Simulation summary

formula  space group  functional  computed bandgap energy [eV]  measured
Sc2WO6  P42/mnm  HSE06  3.95  -
silver indium telluride  I-42d  HSE06  0.98  band gap 1.0 eV